6-layer stack of WSe₂ in AbA CaC AbA CaC AbA BcB stacking, stacking notation starts at the bottom, capitals mark anions
functional: optB86b-vdW
remark: not checked against measurements
in-plane lattice parameter a constrained to the monolayer value: 3.297 Å
dipole potential step (upper vacuum relative to lower vacuum): -51.1 mV
vertical electric polarisation P_2D (upwards taken as positive): -0.452 pC/m

cyclo[C(CH₂)CHCHCHCH]* + O* → cyclo[C(CH)CHCHCHCH]* + OH* on Ir(100)
functional: rev-vdW-DF2
remark: this method missed its lab check
activation energy relative to the separately adsorbed reactants: 1.25 eV

monoclinic HfO2 (P21/c), Si on Hf's site next to Ta on Hf's site, charge 0, spin 1/2, about C1 symmetry, nucleus: Ta with 7 O at 1.97 to 2.24 Å, part of the defect, 4.0 Å from the atom with the most spin
functional: PBEsol on HSE06 geometries
spin-up minus spin-down electron count in the atom's Voronoi cell: 0.023 electrons

diamond (C), nitrogen–magnesium complex (N_{C}–Mg_{C}), charge 0, spin 1/2, about Cs symmetry, nucleus: Mg with 1 N at 1.80 Å and 11 C at 1.84 to 2.57 Å, part of the defect, 1.87 Å from the atom with the most spin
functional: DD-PBE0 on HSE06 geometries
remark: the isotropic part lacks core polarization
²⁵Mg isotropic hyperfine coupling constant: 10.8 MHz
anisotropic ²⁵Mg hyperfine coupling constant b (A∥ = a + 2b): -7.31 MHz

amorphous oxide of In and Ga in the atomic ratio 1:1, In atom (bonded to 5 O; 2.58 Å from the defect) at interstitial H (charge +1; as a hydroxyl; nearest metals In at 2.4 Å, Ga at 2.4 Å, Ga at 2.5 Å, In at 2.6 Å and In at 3.8 Å)
functional: r²SCAN
remark: such values missed their lab check, which had only other elements; a learned potential made the glass
¹¹⁵In NQCC (C_Q): 182 MHz
EFG tensor asymmetry: 0.42

gaseous Li(O2CH), name: (formato)lithium
functional: G0W0@ωB97X-D3(BJ)//ωB97X-D3(BJ)
remark: not checked against measurements
E_B of occupied level 8 (numbered from the HOMO, degenerate levels grouped): 32.5 eV

Q³ α-cristobalite SiO₂(101) surface (4.9 SiOH nm⁻²), band of the skeletal bend at CH bonded to two C and O (mixed with the skeletal bend at Al bonded to C and three O; rock of CH3 bonded to C; one mode per cell) at the reacting site after the step O-SiMe3* + AlMe2(OiPr) → O-AlMe(OiPr)* + SiMe4 (earlier: SiMe3(NMe2) binds at O-H and loses NMe2 as HNMe2), lateral cell size 1.6 nm²
functional: PBEsol
remark: not checked against measurements; the product may have lower forms; rough, from few k-points
IR band intensity per simulation cell (sum over both field directions parallel to the surface): 5.4 km/mol

otherwise H-covered 4H-SiC(11-20), reaction CH3Cl(g) → CH3* + Cl* (dissociative adsorption; CH3 goes to the C atom and Cl to the Si atom) at two bonded surface atoms (bare Si and bare C), 1.07 nm² cell
functional: rev-vdW-DF2//r2SCAN+rVV10
remark: r2SCAN+rVV10 missed its lab check on barriers
barrier height ΔE‡ referenced to the adsorbed reactant state: 0.68 eV
energy of the transition state with respect to the infinitely separated reactants: 0.02 eV
reverse activation barrier E_a,r: 3.42 eV

amorphous oxide of In and Ga in the atomic ratio 3:1, O atom (bonded to 4 In; 3.80 Å from the defect) at interstitial H (charge -1; as a hydroxyl; nearest metals In at 2.6 Å, In at 2.6 Å, In at 2.7 Å, In at 2.7 Å and In at 3.1 Å)
functional: r²SCAN
remark: such values missed their lab check; a learned potential made the glass; metals trap two of the electrons, and in HSE06 such forms are almost never as stable as charge +1; includes a lasting rearrangement of the glass
¹⁷O quadrupole coupling constant (C_Q): -1.76 MHz
EFG tensor asymmetry: 0.08

polar orthorhombic HfO₂ (space group Pca2_1) with 6.25% of the cations replaced by Y and 3.12% by W, stress-free, single Hf₂₉Y₂WO₆₄ special quasirandom structure, lowest-barrier path found without constraints for polarization reversal in 32 formula units
functional: r2SCAN+rVV10
transition-state volume per cation: 33.61 Å³
calculated bandgap (at the transition state): 3.41 eV

interstitial F near the interface of HfO2/SiO2 on Si(001) (model 2), 0.2 Å into the amorphous SiO2 from interface 3, the second interface of SiO2 with HfO2, bonded to 1 Hf at charge -1, Fermi level at the VBM of Si, against F2 molecules
functional: HSE06
remark: one site in one model; not checked against measurements
formation energy for a defect charge of -1: -2.76 eV

[La(H₃SiO₄)(OH)(H₂O)₆]⁺ cation in water, square antiprismatic, singlet, ligand bound by 1 O, protonated at O ×3; ligand, in any protonation state: silicate
functional: ωB97M-V/SMD//B3LYP-D4 with no outer waters
net atomic charge of lanthanum from intrinsic atomic orbitals: 1.68 e
IAO charge on the H₃SiO₄ ligand: -0.77 e
mean IAO charge of the aqua ligands: 0.11 e
IAO fragment charge of the hydroxido ligand: -0.55 e
intrinsic atomic orbital (IAO) charge of the most positive hydrogen: 0.426 e

O vacancy in the near-interface region of the SiO₂/4H-SiC stack with polar interfaces, model 3, 2.3 Å into amorphous SiO₂ from interface 2 (C face, (000-1), of 4H-SiC), site bonded to 2 Si
functional: HSE06
remark: one site in one model
integrated spin density in charge state +2: 0.00 Bohr magnetons
minimum Si–Si distance across the vacancy (q = +2): 4.10 Å

amorphous HfO₂ on an amorphous InGaZn₄O₇ substrate, Ga atom (bonded to 4 O at 1.82 to 1.93 Å; 2.8 Å from the defect's centre; 0.8 Å into the amorphous InGaZn4O7 from the interface) at an O vacancy (charge +2; 0.6 Å into the amorphous InGaZn4O7 from the interface) in a stack
functional: PBEsol ΔSCF on HSE06 geometries
remark: atoms' shifts narrowly missed their lab check; one small model of the interface; includes a wider rearrangement of the stack
Ga 2p core-level shift with respect to the mean binding energy in the interior of a-InGaZn₄O₇ without the defect: -0.06 eV
initial-state (IS) core-level shift ΔE_IS of Ga 2p, with the mean binding energy inside the defect-free amorphous InGaZn₄O₇ taken as zero: 0.00 eV
Ga 2p final-state shift, referenced to the mean peak position in the interior of the pristine amorphous InGaZn₄O₇: -0.06 eV

Si(001) with an overlayer of Si₄O₅N₂, O atom (bonded to 3 Si at 1.73 to 1.80 Å; 0.2 Å from the defect's centre; 2.0 Å into the amorphous Si4O5N2 from the interface) at an N vacancy (charge +1; 1.9 Å into the amorphous Si4O5N2 from the interface) in a stack
functional: r2SCAN ΔSCF on HSE06 geometries
remark: atoms' shifts narrowly missed their lab check; one small model of the interface; atoms move off their sites
O 1s core-level shift with respect to the mean binding energy in the interior of a-Si₄O₅N₂ without the defect: 1.56 eV

Al₃Hf (I4/mmm), D0_22 structure
functional: r²SCAN
bulk density of states at the Fermi energy: 0.289 states/(eV atom)